Computed values

HoRu2SiC in Cmcm, No. 63 by GGA-PBEsol => resistivity of a square wire of width 8 nm at room temperature 40.1 μΩ-cm
PrBi<sub>3</sub>Se<sub>6</sub> in P2<sub>1</sub>/m by HSE (remark: 4f levels left out) => theoretical VBM–CBM gap 1.5 eV
Sr<sub>2</sub>TmTaO<sub>6</sub> in Imm2, gap: G0W0, wavelength: 193, thickness: 500 by G₀W₀@r2SCAN (remark: 4f levels left out) => theoretical G0W0 band gap to which the spectrum is shifted 5.81 eV
Mg4CdTe5 in R3m by HSE => maximum directional lattice thermal conductivity κ<sub>lat</sub> at room temperature (BTE with HSE06 force constants) 9.10 W m⁻¹ K⁻¹, increase in lattice thermal conductivity on isotopic purification at room temperature (HSE06) 3.6 %
PrSi in Pnma by r²SCAN => plasma frequency anisotropy ω<sub>p</sub>,mid/ω<sub>p</sub>,max along the principal axes 0.59, solar absorptance of a flat surface 53 %, visible light transmission (VLT) at 10 nm film thickness 27 %, plasmonic FOM (−Re ε/Im ε) at 633 nm 0.00, optical reflectivity at a wavelength of 633 nm 44 %, polarization-dependent reflectance difference (633 nm) 2 points
Y<sub>2</sub>Th in R-3m by r²SCAN => volumetric mass density 6.97 g/cm³, formation energy with respect to competing phases 9 meV atom⁻¹, E<sub>coh</sub> 4.72 eV per atom, Fermi-level density of states 1.13 per eV per atom
ThHg<sub>6</sub> in P4/mmm, (001) face by r²SCAN => surface energy γ 0.5 J/m2
Ba<sub>2</sub>GeS<sub>4</sub> in Pnma by TASK => TASK-calculated energy separation between the lowest direct gap and the fundamental gap 0.00 eV